Computed values

1. Pd substituting for one Rh atom at a depth of 4.3 Å in Rh(111): BEEF-vdW on rescaled rev-vdW-DF2 geometries (remark: the same calculation in rev-vdW-DF2 missed its lab check on pure metals) formation energy of substitutional Pd on the Rh site (referenced to the elemental solids) 0.33 eV
2. hafnon (HfSiO₄), F_O-Si_Hf pair, charge 0, spin 1/2, about C1 symmetry, nucleus: O with 2 Si at 1.66 to 1.70 Å and 1 Hf at 2.30 Å, 1.7 Å from the atom with the most spin: r2SCAN on HSE06 geometries (remark: in a test radical the isotropic part was over 25% off the all-electron value) ¹⁷O hyperfine coupling (Axx + Ayy + Azz)/3 -55.8 MHz, anisotropic ¹⁷O hyperfine coupling constant b (A∥ = a + 2b) -7.13 MHz
3. Au₃Hf [Pmmn, No. 59], (011) surface on top, current in-plane and orthogonal to [100], single-crystal, purely diffuse surfaces, a the shorter of the a and b axes: r2SCAN + a Boltzmann size-effect model (remark: not checked against measurements; its bulk resistivity comes from a calculation that missed its lab check) electrical resistivity as a 5 nm thin film at 295 K 40.2 μΩ-cm, electrical resistivity as a 10 nm thin film at 295 K 31.0 μΩ-cm, electrical resistivity as a 20 nm thin film at 295 K 26.4 μΩ-cm
4. SiH(CH₃)₃* → Si(CH₃)₃* + H* on Ir(111) precovered with 7.8 Si/nm², periodic surface cell of 1.03 square nanometres: optB88-vdW//rev-vdW-DF2 (remark: the same calculation in rev-vdW-DF2 missed its lab check on clean surfaces' barriers; the clean surface's value is doubtful) change in apparent activation energy relative to the clean surface, both measured from the gas phase 0.24 eV
5. the second intermediate in the aqueous cleavage of the Si-N bond of SiF3-NHSi(CH3)3 (a cluster model of SiCN) by acid hydrolysis with H3O⁺, 3 further explicit waters, etchant at 1 mol/L, associative path; at this point: adduct: ωB97M-V/SMD//B3LYP-D4 Si-N Wiberg bond order (bond to the leaving group) 0.58, intrinsic atomic orbital partial charge on the central silicon atom 2.02 e, IAO atomic charge on the departing N atom -0.95 e, WBI(Si–O, new bond) 0.60
6. cleavage of adsorbed SiBrN(CH₃)₂ into adsorbed SiN(CH₃)₂ and one Br adatom on the Si-terminated (021) face of TiSi₂ in the C49 structure (lattice constants ordered a < c < b): optB88-vdW//rev-vdW-DF2 (remark: not checked against measurements) ΔE_rxn (species adsorbed separately) -0.47 eV
7. MoC [P6̄m2, No. 187], Ge diffusing by the vacancy mechanism, occupying the Mo lattice site, associated with a missing Mo atom: r²SCAN (remark: not checked against measurements; activation energies built on it missed their lab check) activation energy for migration within the (001) plane 2.81 eV, upper bound on the migration barrier for three-dimensional diffusion 3.55 eV, peak energy of the highest impurity–vacancy exchange step, measured from the most strongly bound impurity–vacancy pair 0.54 eV
8. Ni₂Si [Pnma, No. 62]: r²SCAN bulk modulus B0 219 GPa; vs measured: bulk modulus = 147 GPa (orthorhombic Pbnm, x-ray diffraction)
9. polar o-phase (Pca21) Hf₀.₅Zr₀.₅O₂(001) capacitor with NiO₂-terminated LaNiO₃(001) top and bottom electrodes shorted together, 8 cation planes thick, ordered alloy, cubic perovskite LaNiO3 strained to fit the film, abrupt single-domain model, polarization counted from cubic fluorite: PBEsol on r2SCAN+rVV10 geometries (remark: the same calculation in r2SCAN+rVV10 missed its lab check; the electrode is strained by up to 6.2%; an electrode reconstructed; a band edge is near the Fermi level in r2SCAN+rVV10, so carriers may spill into the film; includes any change in the interface's bonding) change in electron Schottky barrier height on polarization reversal (P away from minus toward the electrode) 0.02 eV
10. polar orthorhombic (Pca21) Hf0.5Zr0.5O2 with Lu on 6.25% of the cation sites and compensating vacancies on 1.56% of the O sites, (001) film at -2% biaxial strain, one quasi-random Hf15Zr15Lu2O63 cell, uniform polarization reversal with the polar and spacer layers swapping roles: r2SCAN+rVV10 (remark: this method missed its lab check; real films switch at far lower fields) intrinsic Ec from the steepest slope of the path (forward) 10.8 MV/cm, intrinsic switching field from the maximum slope of the energy path, backward 9.7 MV/cm
11. elementary step CCCC(CF₃)O* → CCCC(CF₂)O* + F* on the Al/Cu-terminated θ-CuAl₂(101) surface: harmonic transition-state theory on optB88-vdW//rev-vdW-DF2 (remark: the same calculation in rev-vdW-DF2 missed its lab check on barriers; the surface itself rearranges) lg(k_fwd/s⁻¹) at 200 °C 9.3, lg(k_fwd/s⁻¹) at 300 °C 9.9, lg(k_fwd/s⁻¹) at 400 °C 10.3, common logarithm of the rate constant of the back reaction in s⁻¹ per site, at 300 °C and unit coverages -1.3
12. fluorinated monoclinic ZrO₂(1̄11) surface at a F coverage of 18.0 nm⁻², ligand transfer F* + SiHCl(CH3)2 → H* + SiFCl(CH3)2, which hands H to a top Zr atom (originally bonded to 5 F and 3 O), in-plane supercell area: 1.33 nm2: RPBE//r2SCAN+rVV10 (remark: r2SCAN+rVV10 missed its lab check on barriers; the starting site has a lower form; the surface is metastable, as it has a lower form) activation barrier relative to the adsorbed state 1.05 eV, TS energy relative to separated reactants 1.47 eV, reverse reaction barrier with the products still adsorbed 0.43 eV
13. amorphous Ga-Zn mixed oxide with a molar Ga-to-Zn ratio of 5:1, Ga atom (neighbours O at 1.80, 1.81 and 1.86 Å; nearest metal Ga at 2.62 Å; 1.92 Å from the defect) with the most spin in its sphere at an O vacancy holding one H (charge 0; as H on metal; the missing O was bonded to 2 Ga and 1 Zn; nearest metals Ga at 1.6 Å, Ga at 1.9 Å, Zn at 2.3 Å, Ga at 3.0 Å and Ga at 3.3 Å): LAK on r2SCAN geometries (remark: not checked against measurements; a learned potential made the glass; the isotropic part lacks core polarization; this form is never the stable one in HSE06) isotropic component of the ⁶⁹Ga hyperfine coupling tensor 1472 MHz, principal hyperfine parameter Aii(⁶⁹Ga), smallest by absolute value 1397 MHz, principal ⁶⁹Ga HFCC (middle in magnitude) 1400 MHz, largest-magnitude principal value of the ⁶⁹Ga hyperfine tensor 1619 MHz
14. c-BN, C_N-Hᵢ pair, charge 0, Cs symmetry, local vibrational mode: the highest of 2, mainly a stretch of C-H: r²SCAN harmonic frequency ω 3232 cm^-1, wavenumber ν̃ in the harmonic approximation for ²H on the defect's H site 2377 cm^-1, harmonic vibrational wavenumber after ¹²C → ¹³C isotopic substitution of the defect's C 3223 cm^-1
15. reaction Si3H8* → SiH3SiHSiH3* + H* on Si-terminated MnP-type RhSi(011) (axes b < a < c) precovered with 4.4 CH2CHCH2 per nm², periodic surface cell of 1.58 square nanometres: RPBE//rev-vdW-DF2 (remark: the layer rearranges into a higher form than its reference, and a lower one may exist; a pose with a barely broken bond is lower; an adsorbed state may be short-lived; the saddle has no imaginary mode on a rigid slab; the barrier may be too low, as DFT didn't follow the whole path) reverse reaction barrier with respect to separately adsorbed products 0.83 eV
16. amorphous In-Ga-Zn oxide (In:Ga:Zn = 1:4:1), O atom (bonded to 1 Ga and 3 Zn; to 1 Ga and 2 Zn without the defect; 2.66 Å from the defect) at an O vacancy holding two H (charge +2; as one H on metal and a hydroxyl; the missing O was bonded to 1 In, 1 Ga and 1 Zn; nearest metals Ga at 2.1 Å, Zn at 2.2 Å, In at 2.7 Å, Ga at 2.8 Å and Zn at 3.1 Å): r²SCAN (remark: not checked against measurements; a learned potential made the glass; without the cell's charged background, about 0.2 eV higher per unit of positive charge; with the core hole its sign may differ) O 1s XPS binding energy shift (initial-state approximation) referenced to the mean of all O sites in the defect-free film 0.61 eV, initial-state O 1s core-level shift (CLS) from the same atom's binding energy in the pristine structure 0.69 eV
17. a-In–Ga–Zn–O with cation ratio In:Ga:Zn = 1:3:6, O atom (bonded to 2 Ga and 1 Zn; 2.75 Å from the defect) at an O vacancy (charge 0; the missing O was bonded to 1 In, 1 Ga and 2 Zn; nearest metals In at 1.6 Å, Ga at 1.9 Å, Zn at 2.1 Å, Zn at 2.1 Å and Zn at 3.5 Å): HSE06 on r2SCAN geometries (remark: such values missed their lab check; a learned potential made the glass) NQCC C_Q for ¹⁷O 5.23 MHz
18. Ru [P6₃/mmc, No. 194], cobalt atoms randomly occupying ruthenium lattice sites, 12.0 per 100 host sites, ferromagnetic initial configuration: LDA on PBEsol geometries mean absolute local magnetic moment 0.00 μB, largest absolute magnetic moment on any atom 0.19 μB
19. gas-phase abstraction Rh(C2H4)2(acac) + Br → Rh(CH3C(O)CHC(CH2)O)(C2H4)2 + HBr, acac: acetylacetonate: PBE0-D3(BJ)//ωB97X-D3(BJ) (remark: the same calculation in ωB97M-V missed its lab check on transition metals' reaction enthalpies) enthalpy of reaction at 298 K 22.0 kJ mol⁻¹
20. third saddle point on the aqueous path for Zr-O bond breaking in Zr(OH)₂F-OZr(OH)₃ (cluster model for ZrO₂) by HF and H₃O⁺, 3 further explicit waters, etchant at 1 mol/L, its parts already together, a path on which the metal first binds the new group; at this point: Zr-O breaks: B3LYP-D4/C-PCM Zr–O distance to the leaving group 3.098 Å, imaginary frequency (absolute value) 108 cm^-1
21. 3C-SiC, Ni_Si, 3C polytype, charge 0, spin 1, about Cs symmetry, nucleus: C with 4 Si at 1.88 to 1.89 Å, 4.76 Å from the atom with the most spin, mean of 2 alike: r2SCAN on HSE06 geometries (remark: in a test radical the isotropic part was over 25% off the all-electron value) ¹³C Fermi contact term a 6.24 MHz, dipolar part of the ¹³C hyperfine interaction, (A∥ − A_iso)/2 1.20 MHz
22. GaP (F-43m) with Mg replacing 3.12% of the Ga atoms (7.7×10²⁰ cm⁻³), neutral dopants in a periodic supercell, undoped r2SCAN lattice parameters, without SOC: TASK on r2SCAN geometries (remark: the same calculation in HSE06 missed its lab check) optical mass m_opt of the pristine host in the rigid-band approximation (RBA) at equivalent hole doping 0.436 m₀, unscreened plasma energy Ep for an equal density of holes in the frozen band structure of the undoped crystal 1.56 eV
23. layered perovskite Sr₅Ti₄O₁₃ (Ruddlesden-Popper type) with Ba occupying 4 of the Sr sites in every 2 formula units, lowest arrangement found, stress-free, space group Fmm2, the ideal Ruddlesden-Popper cell's axes a ≤ b: LDA (remark: the same calculation in r2SCAN+rVV10 missed its lab check; functionals disagree on how polar it is; the cell is polar, so this may be a frozen ferroelectric's response) frequency of the a-polarised soft phonon 48 cm^-1, b-axis soft-mode frequency 48 cm^-1, soft phonon frequency for polarization along c 183 cm^-1, soft-mode fraction of the ionic dielectric constant along a 0.40, soft-mode share of the b-axis lattice permittivity 0.40, fraction of the c-axis ionic permittivity due to the soft mode 0.13
24. a-In–Ga–Zn–O with cation ratio In:Ga:Zn = 4:2:3, O atom (neighbours Ga at 1.88 Å (which has 4 O), Ga at 1.97 Å (2 O), In at 2.12 Å (5 O), Zn at 2.31 Å (4 O); 2.64 Å from the defect) at an O vacancy holding one H (charge 0; as H on metal; the missing O was bonded to 1 In, 1 Ga and 1 Zn; nearest metals Ga at 2.1 Å, Zn at 2.2 Å, In at 2.5 Å, Zn at 3.0 Å and Zn at 3.5 Å): r²SCAN (remark: a learned potential made the glass; it may ionize in a larger cell; this form is never the stable one in HSE06) l = 0 component of the spin population in the atom's PAW augmentation sphere 0.004 electrons, on-site p spin magnetisation within the PAW radius 0.045 electrons
25. bare (0001) face of alpha-phase Al₂O₃, reaction Al* + 3 HCl(g) + 2 N2H4(g) → Al vacancy holding 3 H + AlCl3(N2H4)2(g) at a top Al atom (originally bonded to 3 O), in-plane supercell area: 1.37 nm2: rev-vdW-DF2//r2SCAN+rVV10 (remark: not checked against measurements) overall reaction energy, normalized per atom removed -3.90 eV
26. anatase TiO₂ [I4₁/amd, No. 141], Fe_Ti, M_tot = 5 μ_B at q = -1, M_tot = 4 μ_B at q = -2: HSE (remark: the host also self-traps holes; such values missed their lab check) emission FWHM at 0 K for hole capture in charge state -2 0.57 eV
27. Nd/Al co-doped BaTiO₃ perovskite (6 Nd replacing Ba and 6 Al replacing Ti per 8 f.u.), one quasi-random cell, stress-free, space group Ama2: LDA (remark: not checked against measurements; 4f levels left out) calculated band gap 2.69 eV
28. CH₃CH₂CHC(ads) → CH₃CHCHC(ads) + H(ads) on hexagonal MoSi₂(101̄1) (Si termination): r2SCAN+rVV10//rev-vdW-DF2 (remark: not checked against measurements) ΔE_rxn (species adsorbed separately) -0.02 eV
29. hydrolytic scission of the Si–N linkage of SiF₃-N(SiH₃)₂, a molecular model of silicon nitride, facilitated by F⁻ in aqueous medium, 3 additional explicit water molecules, 1 M etchant, associative mechanism: LC-ωPBE-D3(BJ)/SMD//B3LYP-D4 (remark: this method missed its lab check; another of the molecules may react from a side branch more easily; ωB97M-V's Si-N barriers are far below those from measured etch rates) Gibbs free energy barrier at 25 °C (largest rise from the reactants or any preceding minimum) 62.6 kJ mol⁻¹, per-bond log10 TST rate (rate in s⁻¹) for 1 M etchant at T = 25 °C 1.8
30. CuAu-I ordered In₀.₅Ga₀.₅As, Ta_Ga, alloy with ordered site occupancies, energetically preferred defect structure taken separately for each charge: r²SCAN (remark: not checked against measurements) V_rel (q = +1, EF = VBM) 8.3 Å^3, relaxation volume ΔV_rel of the +1 charge state, Fermi energy at the conduction band edge 23.6 Å^3, slope of defect formation energy vs. (001) biaxial tensile strain, charge state +1, Fermi level at VBM -91 meV/%, dE_f/dε under uniaxial stress ∥ [100] (tetragonal setting, tensile ε > 0, charge state +1, EF = E_VBM) -45 meV/%
31. SiH₃SiH₂SiH₂ adsorbed on silicon-terminated NbSi₂(101̄2) after deposition of 13.7 at./nm² of silicon, periodic surface cell of 1.53 square nanometres: rev-vdW-DF2 (remark: this method missed its lab check on clean surfaces; the layer has a lower arrangement that the search missed) formation energy w.r.t. SiH₄(g) + H₂(g) -0.90 eV
32. amorphous phase of As₂Se₃, reaction Se-Se + H2O → Se-OH + H-Se of one molecule with one Se-Se bond, at one 2.36 Å bond picked as typical, with the attacked Se bonded to 1 Se and 1 As, and the leaving Se to 1 Se and 1 As at an angle of 108° to the bond, with the molecule beside it, before it reacts: r2SCAN+rVV10 (remark: a learned potential made the glass) net atomic charge on the attacked Se (Bader) -0.13 e, net Bader charge on the departing Se -0.13 e, net atomic charge of the molecule's O from Bader analysis -1.26 e, Bader effective charge of the H atom that undergoes transfer 0.60 e